Relaxed structures from a DFT study of Zn on Si's site near the interface of amorphous SiO2 on amorphous InGaZnO4

They can include metastable forms and reference structures, such as a clean host or a free molecule. Learned potentials proposed many of the starting structures, and made any amorphous part.

A periodic cell (Ga20In20O150Si34Zn21, charge -2), relaxed in HSE06:
245
Lattice="11 0 0 0 11 0 0 0 26.3236" pbc="T T T"
Si 9.388 10.148 0.149
O 6.891 4.399 0.211
O 4.336 7.082 0.206
Zn 0.599 5.642 0.252
O 7.776 10.178 0.28
O 6.574 1.761 0.376
O 4.47 10.247 0.406
Zn 8.636 2.032 0.478
O 9.977 0.602 0.588
O 1.968 2.189 0.645
O 4.6 3.708 0.708
Ga 6.175 10.977 0.708
O 6.859 7.292 0.769
O 1.802 10.146 0.837
O 9.684 5.971 0.871
O 1.582 7.364 0.853
O 10.076 9.069 1.15
In 5.649 5.716 1.383
In 0.824 0.794 1.646
In 8.731 7.563 1.645
Zn 2.844 3.603 1.783
O 8.99 3.154 2.027
Ga 0.911 8.678 1.986
O 0.99 4.62 2.06
Zn 4.366 9.557 2.538
O 6.021 10.721 2.516
O 4.091 5.506 2.714
Ga 10.583 3.622 2.768
O 2.633 8.608 2.965
O 10.894 7.471 3.124
O 0.55 10.282 3.182
O 0.383 2.036 3.267
Zn 7.741 2.527 3.301
O 5.885 2.723 3.252
O 3.436 0.116 3.412
O 8.108 8.518 3.38
O 6.678 5.412 3.541
Zn 0.847 5.871 3.628
O 3.256 3.106 3.659
Ga 4.955 4.234 3.782
Zn 3.563 7.08 3.768
Zn 7.47 10.282 3.765
In 5.09 1.056 4.102
O 8.476 0.931 4.154
O 5.057 8.285 4.248
Ga 2.146 10.076 4.163
Zn 6.695 7.291 4.285
O 10.21 4.535 4.388
In 10.542 0.666 4.658
In 9.764 8.105 4.735
O 2.253 6.191 4.949
Ga 2.523 2.24 5.092
In 8.212 4.944 5.18
O 6.305 10.839 5.34
O 1.614 0.648 5.419
O 8.221 6.923 5.5
O 4.705 4.692 5.556
O 10.048 9.897 5.635
O 7.203 3.212 5.659
O 2.318 9.097 5.708
O 4.185 1.833 5.904
Zn 5.172 9.256 5.985
Zn 10.758 3.731 6.194
O 10.982 7.111 6.186
In 7.854 1.239 6.311
O 10.001 1.927 6.271
O 1.774 3.554 6.283
Ga 3.029 4.991 6.282
Ga 1.744 7.525 6.446
Ga 5.598 3.584 6.775
O 9.345 4.862 7.214
O 6.158 8.032 7.175
In 1.978 10.496 7.278
O 2.833 6.4 7.43
O 4.216 10.152 7.51
Ga 4.471 0.978 7.635
O 6.078 1.875 7.6
Zn 9.947 9.848 7.551
Ga 10.004 6.593 7.651
O 8.071 10.655 7.712
O 6.504 4.928 7.782
O 3.918 3.896 7.922
Ga 7.472 8.931 7.999
O 2.725 1.237 8.249
O 9.145 8.125 8.214
Zn 10.322 1.684 8.268
O 1.543 8.643 8.266
O 8.467 2.28 8.446
O 0.239 10.994 8.362
Ga 2.348 3.005 8.462
Zn 5.733 6.644 8.468
Ga 7.962 4.069 8.556
O 0.531 3.218 8.811
O 0.329 6.132 8.887
Ga 6.844 1.48 9.347
In 2.292 6.97 9.403
O 4.333 7.638 9.55
O 5.053 0.694 9.664
Ga 10.782 4.617 9.747
O 6.841 9.11 9.739
In 4.743 9.617 9.666
Zn 4.819 4.067 9.799
O 6.614 3.295 9.941
O 8.946 4.886 9.927
Zn 0.919 9.613 9.971
O 3.118 3.01 10.271
O 6.329 6.171 10.48
O 3.515 5.553 10.591
O 7.685 0.77 10.837
O 2.878 10.121 10.764
O 10.349 10.38 10.848
In 8.372 9.778 10.917
In 3.195 1.115 11.007
O 1.426 7.983 11.133
Ga 7.965 5.848 11.234
Ga 4.797 6.734 11.343
O 0.568 4.942 11.384
O 9.811 2.525 11.473
Zn 2.414 4.272 11.56
O 9.051 7.241 11.696
In 7.764 2.694 11.76
Ga 10.65 0.919 11.858
O 1.343 1.591 12.033
O 4.78 8.474 12.115
O 5.785 2.525 12.403
In 0.184 6.883 12.373
O 7.661 4.636 12.592
Zn 10.59 3.832 12.684
In 2.746 8.91 12.737
O 7.638 9.512 12.838
O 3.676 1.147 13.085
O 4.632 5.705 13.099
O 9.998 0.047 13.411
O 2.26 6.86 13.43
O 2.526 4.18 13.498
Zn 8.57 7.905 13.52
Ga 5.826 9.201 13.538
Si 5.181 1.553 13.576
O 5.999 0.151 13.693
O 10.287 5.496 13.694
O 10.457 8.382 13.689
Zn 7.975 0.243 13.756
O 1.432 10.112 13.785
In 6.033 4.229 13.921
Si 3.195 5.628 13.934
In 1.993 2.08 14.035
O 8.31 2.116 14.06
Si 10.89 9.869 14.142
O 10.943 2.682 14.194
O 6.76 7.771 14.417
O 4.201 9.249 14.558
O 5.176 2.552 14.818
Si 9.554 2.543 15.027
Si 9.843 5.458 15.244
O 6.451 5.323 15.539
O 3.531 5.654 15.515
O 8.745 6.645 15.479
O 9.199 4.021 15.603
Si 7.1 6.747 15.648
O 10.382 9.994 15.688
O 2.23 2.078 16.008
O 0.145 5.722 16.139
Si 4.192 9.747 16.109
O 9.834 1.518 16.239
O 5.505 10.654 16.357
O 2.89 10.595 16.485
O 7.983 10.807 16.597
Si 9.596 10.985 16.685
O 4.512 3.804 17.145
Si 3.693 5.17 17.061
O 6.737 7.436 17.058
O 4.319 8.519 17.132
Si 2.625 1.058 17.159
Si 6.604 0.26 17.352
O 6.421 1.861 17.501
O 2.188 5.033 17.645
Si 0.66 5.551 17.651
Si 5.361 7.562 17.904
O 4.553 6.179 17.998
O 3.915 1.485 18.056
Si 5.075 2.613 18.053
O 1.441 0.881 18.227
O 10.112 10.667 18.167
O 0.577 7.034 18.302
O 10.681 4.525 18.428
O 6.539 10.627 18.839
Si 0.082 0.653 19.017
O 10.233 2.007 19.128
O 5.845 8.158 19.334
O 5.449 3.191 19.526
Si 10.445 3.503 19.662
O 2.617 8.073 19.651
Si 1.165 7.358 19.767
Si 5.864 9.675 19.952
O 4.3 10.006 20.217
O 3.161 4.021 20.336
O 0.402 0.022 20.449
O 9.096 3.864 20.485
O 1.314 5.968 20.518
O 0.707 3.483 20.635
O 0.203 8.394 20.559
Si 4.686 3.864 20.789
Si 3.373 8.847 20.858
Si 1.829 4.545 21.122
O 5.221 5.34 21.198
Si 0.67 9.73 21.361
O 6.582 9.851 21.373
O 4.246 7.794 21.709
O 2.234 9.564 21.751
O 4.891 2.914 22.086
Si 8.816 3.841 22.072
Si 5.227 6.602 22.207
O 6.775 7.125 22.176
O 7.451 3.065 22.432
O 8.757 5.393 22.53
O 2.045 4.682 22.646
O 10.854 9.928 22.713
O 10.057 3.174 22.858
Si 6.703 10.326 22.935
Si 8.102 6.771 23.011
O 9.149 7.99 22.969
O 6.103 0.828 23.115
Si 6.087 2.44 23.063
O 8.308 10.503 23.124
Si 9.509 9.495 23.45
O 4.856 6.245 23.745
O 6.087 9.327 24.031
Zn 3.187 4.83 24.102
Si 10.466 3.228 24.425
O 5.875 3.044 24.551
O 7.687 6.535 24.568
O 0.628 2.155 24.73
O 3.184 3.043 24.755
O 10.72 4.729 24.996
O 9.819 9.609 25.02
O 2.671 0.465 25.092
In 5.889 7.611 25.149
O 9.027 2.945 25.192
Si 2.16 2.023 25.319
O 2.249 5.98 25.322
O 2.866 8.739 25.267
In 8.678 5.05 25.695
Si 2.971 10.182 26.015
Si 2.773 7.289 26.055
Si 5.852 3.169 26.168

A periodic cell (Ga20In20O150Si34Zn21, charge -2), relaxed in HSE06:
245
Lattice="11 0 0 0 11 0 0 0 26.3236" pbc="T T T"
O 6.449 4.33 0.12
Si 9.268 10.054 0.105
O 4.493 10.359 0.141
Si 2.887 7.316 0.182
O 7.65 9.912 0.21
O 6.711 1.658 0.309
O 6.719 7.08 0.387
Zn 8.671 2.108 0.512
Zn 0.281 5.494 0.525
O 9.788 0.499 0.646
O 1.735 2.023 0.651
O 4.379 2.982 0.665
O 9.397 5.926 0.722
O 1.343 7.172 0.715
Ga 6.144 10.93 0.668
O 1.836 9.963 0.949
In 5.184 5.735 1.13
O 9.945 8.928 1.067
O 3.994 7.633 1.385
In 8.504 7.482 1.625
In 0.704 0.579 1.679
Zn 2.752 3.324 1.806
Ga 0.627 8.441 1.99
O 8.87 3.121 2.152
O 0.787 4.504 2.177
O 5.902 10.608 2.447
O 3.719 5.05 2.534
Zn 4.445 9.186 2.543
Ga 10.478 3.446 2.913
O 10.437 7.21 3.019
O 6.26 5.456 3.058
O 5.796 2.563 3.245
O 0.345 10.104 3.192
O 0.256 1.842 3.298
O 1.965 8.102 3.252
O 7.843 8.418 3.321
Zn 7.638 2.426 3.396
O 3.382 10.563 3.413
Zn 3.377 6.79 3.507
O 3.153 2.56 3.605
Ga 4.955 4.141 3.606
Zn 0.625 5.793 3.7
Zn 7.295 10.206 3.754
In 4.799 0.928 3.965
O 8.37 0.79 4.173
Zn 6.475 7.063 4.153
Ga 1.959 9.756 4.171
O 4.813 8.021 4.253
O 10.201 4.368 4.553
In 10.428 0.504 4.695
In 9.523 7.981 4.704
O 2.162 5.917 4.92
Ga 2.399 2.014 5.156
O 8 6.714 5.326
O 6.116 10.726 5.282
O 1.488 0.423 5.443
O 4.648 4.496 5.426
In 8.322 4.782 5.494
O 7.17 3.12 5.565
O 9.812 9.746 5.628
O 2.271 8.942 5.805
O 4.069 1.619 5.911
Zn 5.041 9.115 5.952
O 10.888 7.039 6.133
Ga 1.712 7.278 6.212
In 7.715 1.081 6.25
O 9.882 1.81 6.288
O 1.762 3.373 6.344
Zn 10.779 3.55 6.34
Ga 3.031 4.829 6.286
Ga 5.581 3.5 6.716
O 6.149 7.977 7.161
O 9.386 4.826 7.336
In 1.935 10.357 7.345
O 2.742 6.292 7.383
O 6.033 1.812 7.548
Zn 9.898 9.778 7.544
Ga 4.427 0.863 7.621
O 4.182 10.034 7.566
O 6.531 4.868 7.678
Ga 10.064 6.58 7.72
O 8 10.626 7.743
O 3.904 3.818 7.87
Ga 7.415 8.901 8.027
O 9.09 8.06 8.191
O 2.682 1.133 8.29
Zn 10.204 1.589 8.303
Ga 2.295 2.905 8.42
Zn 5.759 6.588 8.45
O 1.457 8.639 8.445
O 0.148 10.94 8.351
O 8.407 2.271 8.499
Ga 7.894 4.039 8.657
O 0.467 3.164 8.772
O 0.345 6.082 8.936
Ga 6.791 1.459 9.326
In 2.296 6.96 9.376
O 4.345 7.583 9.521
O 5.03 0.669 9.648
In 4.729 9.576 9.723
Zn 4.734 4.019 9.788
Ga 10.771 4.555 9.77
O 6.842 9.096 9.783
O 6.534 3.291 9.924
O 8.936 4.849 9.98
Zn 0.864 9.572 10.065
O 3.043 2.988 10.236
O 6.382 6.173 10.458
O 3.534 5.515 10.587
O 7.633 0.793 10.83
O 2.899 10.109 10.834
In 8.354 9.844 10.945
O 10.343 10.409 10.934
In 3.163 1.108 11.018
O 1.459 7.96 11.183
Ga 7.998 5.87 11.27
Ga 4.829 6.708 11.315
O 0.556 4.923 11.401
O 9.798 2.51 11.518
Zn 2.397 4.263 11.567
O 9.102 7.241 11.743
In 7.754 2.689 11.757
Ga 10.66 0.932 11.967
O 1.351 1.608 12.083
O 4.834 8.475 12.053
O 5.783 2.588 12.409
In 0.224 6.904 12.429
O 7.71 4.631 12.607
Zn 10.538 3.875 12.7
In 2.788 8.921 12.748
O 7.71 9.562 12.89
O 3.687 1.193 13.091
O 4.68 5.724 13.09
O 2.308 6.884 13.444
O 10.036 0.073 13.538
O 2.58 4.204 13.506
Zn 8.631 7.944 13.547
Ga 5.892 9.213 13.464
O 6.039 0.193 13.627
Si 5.198 1.581 13.564
O 10.378 5.533 13.764
O 10.506 8.414 13.796
O 1.485 10.127 13.816
In 6.07 4.238 13.937
Si 3.246 5.655 13.93
Zn 8.005 0.271 13.951
In 2.024 2.133 14.078
O 8.346 2.172 14.141
O 10.975 2.75 14.192
Si 10.96 9.899 14.244
O 6.773 7.741 14.342
O 4.291 9.271 14.493
O 5.205 2.552 14.829
Si 9.611 2.629 15.065
Si 9.9 5.537 15.305
O 6.5 5.33 15.549
O 3.568 5.723 15.51
O 8.77 6.705 15.464
Si 7.124 6.769 15.605
O 9.267 4.1 15.663
O 10.546 10.087 15.825
Si 4.307 9.819 16.023
O 2.178 2.143 16.072
O 9.979 1.652 16.288
O 0.144 5.865 16.253
O 3.033 10.718 16.325
O 5.632 10.714 16.265
O 8.1 10.983 16.436
Si 9.712 0.132 16.73
O 6.773 7.501 16.991
Si 2.691 1.081 17.14
O 4.513 3.881 17.113
Si 3.72 5.262 17.061
O 4.386 8.618 17.079
Si 6.712 0.383 17.237
O 6.452 1.964 17.471
O 2.225 5.149 17.672
Si 0.734 5.768 17.744
Si 5.415 7.653 17.856
O 3.959 1.563 18.043
Si 5.101 2.713 18.035
O 4.597 6.277 17.979
O 1.585 0.619 18.213
O 0.791 7.293 18.292
O 10.068 10.962 18.287
O 10.749 4.882 18.672
O 6.778 10.692 18.683
Si 0.244 0.805 19.052
O 10.816 2.338 19.058
O 5.949 8.271 19.253
O 5.445 3.364 19.484
O 2.843 8.394 19.581
Si 1.403 7.667 19.736
Si 10.646 3.733 19.813
Si 6.115 9.789 19.833
O 4.604 10.254 20.184
O 3.197 4.227 20.45
O 1.58 6.318 20.543
O 0.445 8.702 20.528
O 0.464 0.297 20.558
O 9.201 3.668 20.563
Si 4.754 4.081 20.777
Si 3.619 9.131 20.801
O 0.741 3.947 20.958
O 5.321 5.548 21.171
O 6.977 9.942 21.167
Si 1.987 4.939 21.289
Si 0.909 9.995 21.395
O 4.46 8.051 21.641
O 2.498 9.9 21.675
O 7.012 7.296 21.949
O 5.004 3.111 22.038
Si 8.947 4.03 22.116
Si 5.439 6.849 22.134
O 9.058 5.645 22.184
O 6.438 1.049 22.67
O 7.514 3.508 22.664
Si 8.367 6.969 22.747
O 9.355 8.235 22.733
Si 7.071 10.571 22.665
O 2.349 5.264 22.767
O 0.2 10.048 22.826
O 8.667 10.784 22.899
Si 6.186 2.6 22.985
O 10.103 3.453 23.067
Si 9.739 9.679 23.355
O 5.216 6.653 23.711
O 6.437 9.662 23.819
O 8.004 6.718 24.319
O 5.762 2.784 24.522
Zn 2.578 4.725 24.528
O 2.848 2.862 24.641
Si 10.585 3.361 24.604
O 0.351 1.95 24.798
In 6.285 7.956 24.873
O 9.778 9.665 24.959
O 2.393 0.264 25.092
O 0.469 4.604 25.14
Si 1.914 1.82 25.328
O 9.157 3.368 25.443
O 2.974 8.562 25.444
In 8.128 5.189 25.688
O 3.42 5.893 25.954
Si 5.689 2.896 26.137
Si 2.943 10.091 26.052

A periodic cell (Ga20In20O150Si34Zn21, charge +2), relaxed in HSE06:
245
Lattice="11 0 0 0 11 0 0 0 26.3236" pbc="T T T"
O 10.143 0.515 0.077
Si 9.409 10.117 0.061
O 7.754 10.253 0.194
O 6.248 1.984 0.274
Si 2.837 7.804 0.308
Zn 9.685 2.231 0.433
Zn 0.358 5.869 0.572
Ga 6.258 0.263 0.742
O 9.418 6.085 0.776
O 1.295 7.637 0.806
O 2.22 2.439 0.888
O 6.71 7.476 0.862
In 5.127 6.147 0.952
O 2.947 10.566 1.207
O 9.857 9.119 1.27
O 3.937 7.946 1.515
O 9.03 3.178 1.947
In 8.541 7.532 1.96
O 0.798 4.813 2.205
Ga 0.513 8.651 2.259
In 1.976 1.024 2.369
O 5.909 10.869 2.474
O 4.299 5.255 2.599
Zn 4.422 9.476 2.665
Zn 2.573 4.228 2.826
Ga 10.537 3.65 2.918
Zn 7.757 2.359 3.123
O 0.64 10.401 3.087
O 5.918 2.785 3.195
O 10.378 7.376 3.163
O 0.34 2.065 3.312
O 1.902 8.215 3.465
O 3.027 2.507 3.643
Zn 3.443 7.034 3.741
O 7.877 8.521 3.693
O 3.412 10.812 3.724
Ga 5.508 4.465 3.806
O 6.933 5.621 3.914
Zn 7.245 10.311 3.857
O 8.437 0.859 4.129
In 4.942 1.203 4.135
Zn 0.504 6.034 4.127
O 4.893 8.204 4.303
Ga 1.962 9.857 4.392
O 10.145 4.49 4.545
O 2.345 5.572 4.517
In 10.493 0.675 4.638
Zn 6.588 7.364 4.907
In 9.601 8.205 4.922
O 6.095 10.9 5.331
Ga 2.462 2.134 5.373
O 1.536 0.563 5.539
O 4.691 4.575 5.472
In 8.224 4.89 5.457
O 7.098 3.165 5.676
O 10.512 9.821 5.654
O 8.422 6.888 5.942
O 2.527 9.069 5.942
O 4.168 1.859 6.04
O 0.103 6.988 6.046
Zn 4.863 9.319 6.006
Ga 3.015 4.971 6.195
O 9.936 1.848 6.314
In 7.774 1.271 6.351
O 1.754 3.523 6.394
Zn 10.748 3.618 6.374
Ga 1.649 7.681 6.734
Ga 5.523 3.546 6.821
O 6.129 7.976 6.964
O 9.366 4.758 7.322
O 2.793 6.39 7.309
In 1.953 10.539 7.429
O 8.129 10.494 7.35
Ga 9.902 6.585 7.518
Zn 9.983 9.883 7.569
O 6.049 1.855 7.708
O 6.523 4.932 7.732
O 4.187 10.163 7.673
Ga 4.451 0.974 7.786
O 3.909 3.956 7.95
Ga 7.458 8.866 7.869
O 9.176 8.151 8.2
O 2.686 1.296 8.3
O 1.459 8.639 8.348
Zn 10.251 1.672 8.39
Zn 5.674 6.631 8.418
O 0.209 0.005 8.495
O 8.399 2.236 8.505
Ga 2.309 3.07 8.496
Ga 7.883 4.031 8.665
O 0.472 3.244 8.806
O 0.304 6.158 8.771
In 2.252 6.913 9.441
Ga 6.736 1.521 9.482
O 4.29 7.608 9.481
O 6.815 9.155 9.589
Ga 10.721 4.688 9.689
O 4.971 0.707 9.781
In 4.707 9.593 9.778
Zn 4.759 4.081 9.866
O 6.559 3.339 10.002
O 8.896 4.901 9.965
Zn 0.834 9.608 10.088
O 3.06 3.034 10.296
O 6.276 6.176 10.49
O 3.457 5.561 10.643
O 2.795 10.113 10.776
O 7.622 0.753 10.885
In 8.285 9.744 10.913
O 10.258 10.348 10.934
In 3.09 1.12 11.029
O 1.376 7.954 11.136
O 0.51 4.978 11.338
Ga 7.906 5.844 11.271
Ga 4.752 6.728 11.355
O 9.751 2.494 11.503
Zn 2.328 4.264 11.589
O 8.981 7.26 11.708
Ga 10.569 0.891 11.931
In 7.739 2.666 11.884
O 4.744 8.491 12.047
O 1.261 1.595 12.063
O 5.723 2.515 12.414
In 0.099 6.895 12.379
Zn 10.609 3.804 12.649
O 7.575 4.644 12.631
In 2.681 8.9 12.728
O 7.553 9.512 12.833
O 3.599 1.124 13.094
O 4.511 5.728 13.186
O 9.924 0.031 13.504
O 2.414 4.167 13.526
O 2.143 6.869 13.456
Zn 8.509 7.937 13.527
Ga 5.765 9.199 13.524
Si 5.101 1.54 13.576
O 5.931 0.149 13.723
O 10.254 5.466 13.68
O 10.397 8.372 13.751
O 1.381 10.125 13.752
Zn 7.912 0.201 13.877
In 5.923 4.226 13.906
Si 3.046 5.624 13.959
In 1.931 2.029 14.083
O 8.253 2.114 14.092
O 10.897 2.676 14.202
Si 10.865 9.858 14.181
O 6.702 7.748 14.407
O 4.088 9.215 14.482
O 5.042 2.555 14.805
Si 9.513 2.544 15.038
Si 9.808 5.442 15.219
O 6.316 5.314 15.546
O 8.692 6.599 15.488
O 9.186 4.021 15.638
O 3.207 5.631 15.605
Si 7.042 6.71 15.623
O 10.509 10.011 15.767
O 2.093 1.99 16.084
O 0.167 5.721 16.104
Si 4.093 9.647 16.052
O 9.795 1.545 16.276
O 5.477 10.443 16.276
O 8.003 10.737 16.342
O 2.848 10.525 16.547
Si 9.599 10.992 16.653
O 4.384 3.722 17.034
Si 3.675 5.117 17.037
O 6.686 7.383 17.044
O 4.203 8.35 16.992
Si 6.619 0.15 17.128
Si 2.551 0.98 17.224
O 6.383 1.746 17.167
Si 0.548 5.566 17.628
Si 5.112 2.517 17.819
Si 5.29 7.518 17.835
O 3.907 1.45 18.029
O 2.149 4.881 17.991
O 4.479 6.111 18.003
O 9.967 10.741 18.195
O 10.527 4.557 18.343
O 0.692 7.006 18.321
O 1.393 0.821 18.363
O 6.656 10.607 18.642
Si 10.984 0.612 19.107
O 5.758 3.213 19.148
O 5.756 8.185 19.228
O 10.191 2.019 19.348
O 2.732 8.344 19.49
Si 10.513 3.555 19.625
Si 1.433 7.417 19.7
Si 2.232 4.553 19.762
Si 6.011 9.691 19.792
O 1.047 3.571 20.128
O 3.529 3.778 20.183
O 4.522 10.163 20.249
Si 5.132 3.943 20.437
O 1.953 6.011 20.365
O 0.196 10.854 20.515
O 9.544 4.216 20.728
O 5.29 5.527 20.652
O 0.424 8.208 20.665
Si 3.503 9.027 20.767
O 6.954 9.774 21.082
Si 0.748 9.633 21.407
O 4.251 7.87 21.593
O 5.701 3.186 21.728
O 2.343 9.721 21.652
Si 5.008 6.481 21.955
O 2.121 1.619 22.095
O 3.288 1.539 22.319
Si 9.282 4 22.301
O 6.547 6.855 22.332
O 8.257 2.772 22.47
Si 7.054 10.375 22.584
O 6.426 0.866 22.674
Si 6.692 2.441 22.742
O 8.998 7.914 22.807
O 0.061 9.581 22.857
O 8.64 10.536 22.911
O 10.712 3.776 23.035
O 8.615 5.302 23.015
O 4.166 5.718 23.074
Si 7.907 6.774 23.133
Si 9.576 9.32 23.39
O 6.393 9.377 23.638
O 6.412 3.043 24.221
Zn 2.812 5.657 24.302
Si 0.272 3.892 24.551
O 1.45 2.79 24.745
O 7.566 6.825 24.728
O 0.972 5.313 24.956
O 9.57 9.247 25.012
O 3.074 0.767 25.216
O 4.049 3.206 25.485
O 9.914 3.724 25.502
In 6.661 8.681 25.476
O 2.927 8.984 25.502
Si 5.674 3.14 25.648
Si 2.682 2.28 25.694
In 8.249 5.145 25.778
O 3.428 6.412 25.991
Si 3.479 10.427 26.032
O 5.117 10.216 26.056
O 6.251 4.578 26.266

A periodic cell (Ga20In20O150Si34Zn21, charge -1, net moment 1 μB), relaxed in HSE06:
245
Lattice="11 0 0 0 11 0 0 0 26.3236" pbc="T T T"
O 6.317 4.309 0.094
Si 9.389 10.121 0.132
Si 2.88 7.498 0.208
O 6.822 1.664 0.28
O 6.656 7.106 0.296
O 4.334 2.59 0.361
O 7.782 9.91 0.369
Zn 8.766 2.163 0.537
O 9.917 0.579 0.611
Zn 0.2 5.678 0.605
Ga 6.234 10.94 0.696
O 1.72 2.214 0.78
O 9.31 6.091 0.75
O 1.348 7.302 0.751
O 2.064 10.177 0.996
In 5.125 5.84 1.132
O 10.053 8.995 1.097
O 4.012 7.759 1.387
In 8.376 7.723 1.489
In 0.795 0.636 1.732
Zn 2.344 3.566 2.089
Ga 0.607 8.442 2.124
O 8.779 3.182 2.176
O 0.629 4.619 2.266
O 3.608 5.083 2.457
O 5.893 10.633 2.459
Zn 4.378 9.246 2.62
Ga 10.351 3.499 2.994
O 6.106 5.484 3.017
O 5.704 2.598 3.134
O 10.487 7.254 3.113
O 2.072 8.244 3.23
O 0.376 10.171 3.213
O 0.222 1.919 3.306
O 7.82 8.444 3.308
Zn 7.554 2.485 3.447
O 3.389 10.695 3.486
Ga 4.801 4.138 3.587
Zn 3.327 6.823 3.587
O 3.101 2.756 3.703
Zn 7.3 10.233 3.768
Zn 0.501 5.807 3.938
In 4.868 0.959 4.021
Zn 6.439 7.058 4.114
O 8.355 0.83 4.173
Ga 1.977 9.841 4.217
O 4.799 8.05 4.277
O 10.105 4.379 4.644
In 10.42 0.542 4.699
In 9.462 7.982 4.735
O 2.135 5.997 4.981
Ga 2.425 2.067 5.234
O 7.941 6.708 5.295
O 6.127 10.733 5.309
O 4.628 4.543 5.42
O 1.497 0.486 5.469
O 7.109 3.076 5.508
In 8.195 4.791 5.649
O 9.818 9.761 5.614
O 2.273 8.982 5.814
O 4.135 1.715 5.945
Zn 5.047 9.102 5.981
O 10.867 7.024 6.152
In 7.731 1.076 6.287
O 9.879 1.788 6.33
Ga 3.019 4.887 6.294
O 1.751 3.421 6.399
Zn 10.743 3.548 6.409
Ga 1.674 7.379 6.404
Ga 5.504 3.439 6.691
O 6.153 7.963 7.185
O 9.381 4.813 7.384
O 2.78 6.307 7.427
In 1.95 10.367 7.362
Zn 9.899 9.76 7.533
O 6.055 1.789 7.58
O 6.57 4.82 7.605
O 4.181 10.034 7.575
Ga 4.45 0.853 7.669
Ga 10.065 6.562 7.756
O 8.019 10.595 7.75
O 3.92 3.826 7.883
Ga 7.418 8.882 8.061
O 9.094 8.046 8.203
O 2.687 1.15 8.257
O 1.422 8.535 8.321
Zn 10.207 1.546 8.354
Ga 2.291 2.921 8.419
Zn 5.748 6.553 8.44
O 0.169 10.89 8.381
O 8.411 2.242 8.524
Ga 7.866 4.002 8.699
O 0.453 3.127 8.785
O 0.354 6.031 8.94
Ga 6.79 1.443 9.367
In 2.291 6.919 9.413
O 4.334 7.562 9.523
O 5.02 0.648 9.665
Zn 4.725 3.995 9.811
Ga 10.75 4.514 9.785
O 6.843 9.085 9.809
In 4.737 9.549 9.758
O 6.523 3.277 9.937
O 8.923 4.83 9.996
Zn 0.84 9.541 10.014
O 3.032 2.966 10.23
O 6.367 6.14 10.434
O 3.523 5.487 10.596
O 2.857 10.084 10.778
O 7.629 0.771 10.862
O 10.335 10.393 10.92
In 3.131 1.082 11.012
In 8.355 9.818 10.985
O 1.424 7.949 11.141
Ga 7.975 5.845 11.278
Ga 4.823 6.686 11.309
O 0.555 4.905 11.399
O 9.799 2.501 11.505
Zn 2.386 4.227 11.572
O 9.078 7.223 11.735
In 7.76 2.654 11.818
Ga 10.651 0.913 11.958
O 4.821 8.471 12.023
O 1.337 1.605 12.076
O 5.762 2.555 12.398
In 0.203 6.88 12.408
O 7.671 4.614 12.614
Zn 10.562 3.844 12.703
In 2.772 8.9 12.725
O 7.703 9.529 12.922
O 3.666 1.144 13.073
O 4.663 5.708 13.074
O 2.289 6.862 13.403
O 10.017 0.048 13.517
Si 5.175 1.542 13.547
O 2.568 4.179 13.506
Ga 5.877 9.179 13.46
O 6.021 0.16 13.617
Zn 8.62 7.9 13.556
O 10.369 5.505 13.751
O 10.502 8.389 13.765
O 1.473 10.115 13.77
In 6.025 4.207 13.932
Si 3.227 5.639 13.911
Zn 7.985 0.23 13.995
In 2.018 2.097 14.083
O 8.335 2.145 14.123
O 10.967 2.712 14.192
Si 10.952 9.875 14.208
O 6.732 7.673 14.301
O 4.265 9.217 14.469
O 5.161 2.514 14.812
Si 9.598 2.599 15.057
Si 9.885 5.511 15.29
O 8.745 6.675 15.428
O 6.486 5.278 15.548
O 3.557 5.714 15.488
Si 7.096 6.724 15.576
O 9.262 4.071 15.656
O 10.557 10.052 15.79
Si 4.282 9.759 16.002
O 2.14 2.092 16.078
O 0.121 5.86 16.242
O 5.626 10.629 16.236
O 9.947 1.611 16.276
O 3.022 10.678 16.293
O 8.094 10.919 16.37
Si 9.705 0.08 16.694
Si 3.713 5.222 17.03
O 6.748 7.476 16.951
Si 2.68 1.027 17.131
O 4.494 3.834 17.061
O 4.346 8.56 17.062
Si 6.708 0.319 17.187
O 6.448 1.903 17.39
O 2.218 5.106 17.638
Si 0.727 5.717 17.723
Si 5.396 7.606 17.826
O 3.962 1.516 18.011
Si 5.107 2.663 17.963
O 4.595 6.22 17.959
O 1.597 0.539 18.22
O 10.06 10.878 18.246
O 0.776 7.214 18.337
O 10.76 4.797 18.633
O 6.796 10.646 18.639
Si 0.232 0.713 19.024
O 10.793 2.243 19.007
O 5.941 8.224 19.219
O 5.5 3.322 19.398
O 2.83 8.342 19.568
Si 10.682 3.641 19.761
Si 1.411 7.582 19.769
Si 6.127 9.743 19.786
O 4.617 10.221 20.137
O 3.257 4.173 20.379
O 0.422 0.206 20.535
O 9.275 3.612 20.569
O 1.627 6.246 20.6
O 0.456 8.605 20.581
Si 4.818 4.049 20.684
Si 3.62 9.11 20.755
O 0.813 3.816 20.875
O 5.363 5.532 21.056
O 7.001 9.871 21.116
Si 2.033 4.816 21.244
Si 0.914 9.935 21.39
O 4.461 8.028 21.598
O 2.511 9.886 21.638
O 7.001 7.297 21.949
O 5.099 3.104 21.959
Si 5.435 6.81 22.045
Si 9.029 4.053 22.095
O 9.056 5.669 22.084
O 6.484 1 22.55
O 7.624 3.453 22.614
Si 7.115 10.521 22.6
Si 8.355 6.94 22.739
O 2.375 4.994 22.751
O 9.35 8.198 22.809
O 0.234 9.997 22.84
O 8.708 10.753 22.841
Si 6.292 2.555 22.865
O 10.191 3.619 23.119
Si 9.762 9.659 23.36
O 5.141 6.566 23.611
O 6.508 9.639 23.795
O 7.934 6.617 24.282
O 5.909 2.724 24.413
Si 10.705 3.565 24.643
Zn 2.598 5.006 24.565
In 6.183 7.897 24.743
O 0.628 2.235 24.766
O 3.116 3.152 25.012
O 9.799 9.72 24.966
O 2.568 0.51 25.163
O 0.549 4.831 25.203
O 2.958 8.719 25.439
Si 2.078 2.024 25.506
O 9.297 3.486 25.524
In 8.064 5.208 25.775
O 3.442 6.091 25.944
Si 5.771 2.813 25.999
Si 3.085 10.25 26.051
O 4.683 10.369 26.3
